Calculated properties

compound; space group; case; functional; remark; result
alpha-quartz O2Si; -; Mg(Si)–C(Si) pair, charge-state-specific ground-state geometry; r2SCAN meta-GGA; not checked against measurements; "relaxation volume (charge -2, Fermi level at the valence band top) -4.9 Å³; relaxation volume (charge -2, Fermi level at the conduction band bottom) -34.7 Å³; slope of the formation energy with tensile biaxial strain in the (001) plane (charge -2, Fermi level at the valence band top) 2 meV/%; slope of the formation energy with tensile strain under uniaxial stress along [100] (charge -2, Fermi level at the valence band top, minimum over orientations) -36 meV/%; slope of the formation energy with tensile strain under uniaxial stress along [100] (charge -2, Fermi level at the valence band top, maximum over orientations) 50 meV/%"
GaP; -; H(i)–Zn(Ga) pair, charge-state-specific ground-state geometry; HSE06 hybrid DFT; "the pair may not be bound; not checked against measurements"; "relaxation volume (charge -2, Fermi level at the valence band top) 3.3 Å³; relaxation volume (charge -2, Fermi level at the conduction band bottom) 9.6 Å³; slope of the formation energy with tensile biaxial strain in the (001) plane (charge -2, Fermi level at the valence band top, minimum over orientations) -23 meV/%; slope of the formation energy with tensile biaxial strain in the (001) plane (charge -2, Fermi level at the valence band top, maximum over orientations) -20 meV/%; slope of the formation energy with tensile strain under uniaxial stress along [110] (charge -2, Fermi level at the valence band top, minimum over orientations) -16 meV/%; slope of the formation energy with tensile strain under uniaxial stress along [110] (charge -2, Fermi level at the valence band top, maximum over orientations) -3 meV/%"
Si2N2O; Cmc21; N on O's site next to O on N's site, in its lowest form at each charge; HSE06 hybrid DFT; not checked against measurements; "relaxation volume (charge 0) -0.5 Å³; slope of the formation energy with tensile biaxial strain in the (001) plane (charge 0) -42 meV/%; slope of the formation energy with tensile strain under uniaxial stress along [100] (charge 0) -63 meV/%"
AlN; -; H(i)–Sc(Al) pair, charge-state-specific ground-state geometry; HSE06 hybrid DFT; not checked against measurements; "relaxation volume (charge -1, Fermi level at the valence band top) 10.7 Å³; relaxation volume (charge -1, Fermi level at the conduction band bottom) 3.7 Å³; slope of the formation energy with tensile biaxial strain in the (001) plane (charge -1, Fermi level at the valence band top) -306 meV/%; slope of the formation energy with tensile strain under uniaxial stress along [100] (charge -1, Fermi level at the valence band top, minimum over orientations) -117 meV/%; slope of the formation energy with tensile strain under uniaxial stress along [100] (charge -1, Fermi level at the valence band top, maximum over orientations) -91 meV/%"
rutile SnO2; P42/mnm; F on O's site next to Zn on Sn's site, in its lowest form at each charge; HSEsol; not checked against measurements; relaxation volume (charge 0) 1.9 Å³
CaF2; Fm-3m; O on F's site next to interstitial F, in its lowest form at each charge; HSE06 hybrid DFT; "the spin is unsure; not checked against measurements"; "relaxation volume (charge 0) 9.5 Å³; slope of the formation energy with tensile biaxial strain in the (001) plane (charge 0) -73 meV/%; slope of the formation energy with tensile strain under uniaxial stress along [110] (charge 0, minimum over orientations) -31 meV/%; slope of the formation energy with tensile strain under uniaxial stress along [110] (charge 0, maximum over orientations) -7 meV/%"
Si; -; Pt(Si)–Al(Si) pair, charge-state-specific ground-state geometry; DD-r2SCAN; -; "relaxation volume (charge +1, Fermi level at the valence band top) 3.5 Å³; relaxation volume (charge +1, Fermi level at the conduction band bottom) 0.8 Å³; slope of the formation energy with tensile biaxial strain in the (001) plane (charge +1, Fermi level at the valence band top) -27 meV/%; slope of the formation energy with tensile strain under uniaxial stress along [110] (charge +1, Fermi level at the valence band top, minimum over orientations) -21 meV/%; slope of the formation energy with tensile strain under uniaxial stress along [110] (charge +1, Fermi level at the valence band top, maximum over orientations) -4 meV/%"
A-La2O3; -; O(i)–Hf(La) pair, charge-state-specific ground-state geometry; DD-r2SCAN; not checked against measurements; "relaxation volume (charge -1, Fermi level at the valence band top) 6.9 Å³; relaxation volume (charge -1, Fermi level at the conduction band bottom) 6.4 Å³; slope of the formation energy with tensile biaxial strain in the (001) plane (charge -1, Fermi level at the valence band top) 79 meV/%; slope of the formation energy with tensile strain under uniaxial stress along [100] (charge -1, Fermi level at the valence band top) 15 meV/%"
Ti; P63/mmc; interstitial P, most stable site, P next to 6 Ti; r2SCAN meta-GGA; rough, from a coarse k-mesh; relaxation volume 21.1 Å³
alpha-Al2O3; R-3c, No. 167; Ag(i) center, charge-state-specific ground-state geometry; HSE06 hybrid DFT; "the same atoms are lower as another defect; not checked against measurements"; "relaxation volume (charge +3, Fermi level at the valence band top) 20.8 Å³; relaxation volume (charge +3, Fermi level at the conduction band bottom) 45.5 Å³"
beta-Ga2O3; C2/m; Mg on Ga's site next to Si on Ga's site, in its lowest form at each charge; HSE06 hybrid DFT; not checked against measurements; "relaxation volume (charge +1, Fermi level at the valence band top) -0.6 Å³; relaxation volume (charge +1, Fermi level at the conduction band bottom) 6.8 Å³"
AsGa; -; Mg(Ga)–As(Ga) pair, charge-state-specific ground-state geometry; DD-r2SCAN; -; "relaxation volume (charge +1, Fermi level at the valence band top) 11.8 Å³; relaxation volume (charge +1, Fermi level at the conduction band bottom) 30.0 Å³; slope of the formation energy with tensile biaxial strain in the (001) plane (charge +1, Fermi level at the valence band top, minimum over orientations) -68 meV/%; slope of the formation energy with tensile biaxial strain in the (001) plane (charge +1, Fermi level at the valence band top, maximum over orientations) -60 meV/%; slope of the formation energy with tensile strain under uniaxial stress along [110] (charge +1, Fermi level at the valence band top, minimum over orientations) -33 meV/%; slope of the formation energy with tensile strain under uniaxial stress along [110] (charge +1, Fermi level at the valence band top, maximum over orientations) -29 meV/%"
W; Pm-3n, No. 223; interstitial Cl (Cl(i)) diffusion, Cl in 5-fold W coordination at the rate-determining saddle point for three-dimensional diffusion; r2SCAN meta-GGA; rough, from a coarse k-mesh; relaxation volume 18.3 Å³
rutile GeO2; P42/mnm; interstitial Ta, in the lowest form on its migration path; HSE06 hybrid DFT; "a rival form or path lies close; not checked against measurements"; "relaxation volume (charge +3, Fermi level at the valence band top) 32.5 Å³; relaxation volume (charge +3, Fermi level at the conduction band bottom) 57.8 Å³"
AlAs; -; V(As)–Be(Al) pair, charge-state-specific ground-state geometry; DD-r2SCAN; not checked against measurements; "relaxation volume (charge 0) -21.2 Å³; slope of the formation energy with tensile biaxial strain in the (001) plane (charge 0) 108 meV/%; slope of the formation energy with tensile strain under uniaxial stress along [110] (charge 0, minimum over orientations) 19 meV/%; slope of the formation energy with tensile strain under uniaxial stress along [110] (charge 0, maximum over orientations) 87 meV/%"
Al3Cu2; P-3m1, No. 164; rearranged defect that replaces one Cu with Cl; r2SCAN meta-GGA; -; "relaxation volume (180-site supercell) 15.0 Å³; distance from the defect atom to the nearest Al atom 2.23 Å"